Calculated properties

Within PBEsol, scandium sesquioxide (Sc₂O₃) (#60) is found to have an effective mass of electrons of 1.38 m0.
ZrSiC₂ (#186) was studied in PBE, where its effective mass of electrons equals 0.49 m0.
Within PBEsol, Zn₅HgSe₆ (#6) is found to have an effective mass of electrons of 0.06 m0.
Within r2SCAN, disodium carbonate (Na₂CO₃) (#12) ((100)-plane biaxial strain: +3.6%, cell clamped out of plane) is found to have an effective mass of electrons of 0.61 m0.
hafnium germanate (HfGeO₄) (#65) was studied in LDA, where its effective mass of electrons equals 0.34 m0.
Within PBE+D3(BJ), ordered InSe₀.₅S₀.₅ (#187) (-1.5% [11-20] uniaxial strain) (remark: doubtful: the differences between the cells may be largely numerical noise or rounding) is found to have an effective mass of electrons of 0.11 m0.
Within PBE+U, a 2D sheet of chromium oxide bromide (CrOBr) is found to have an effective mass of electrons of 1.02 m0.
Within PBE+rVV10L, 4H-carborundum ((11-20)-plane biaxial strain: +1.6%, cell clamped out of plane) is found to have an effective mass of electrons of 0.35 m0. Measurements on unstrained SiC (4H, P63mc) find an electron mass of 0.36 m_e (300 K).
Within PBE+D3(BJ), Bi₂TlRbO₄ (#5) (remark: doubtful: the k-points may have missed a band edge, or a crossing of bands) is found to have an effective mass of electrons of 0.61 m0.
SnZnO2 (P4mm) was studied in PBE+D3, where its effective mass of electrons equals 0.45 m0.
Within PBE, tungsten(IV) sulfide (WS₂) (#194) (+0.75% [1-100] uniaxial strain) (remark: doubtful) is found to have an effective mass of electrons of 0.53 m0.
Within PBE, ordered ZnS₀.₂₅Se₀.₂₅Te₀.₅ (#6) is found to have an effective mass of electrons of 0.09 m0.